Calculated properties

Hf3BN2 (Immm), -1.5% biaxial strain in the (001) plane
functional: HSE03
density of states within about 0.2 eV of the Fermi level: 0.192 states/eV per atom
energy relative to the unstrained cell: 9.819 meV/atom
mean in-plane stress, positive in tension: -8.688 GPa

Ta3InB (Pm-3m)
functional: HSE06
density of states within about 0.2 eV of the Fermi level: 0.883 states/eV per atom
elastic constant C11: 97.85 GPa
elastic constant C12: 238.8 GPa
elastic constant C44: -39.59 GPa

MgSc2Hf (P4/mmm)
functional: LDA
density of states within about 0.2 eV of the Fermi level: 1.149 states/eV per atom
mean Fermi velocity: 2.002 10⁵ m/s

Ti3Ir2ZnGa2Al (Amm2)
functional: HSE06
density of states within about 0.2 eV of the Fermi level: 0.576 states/eV per atom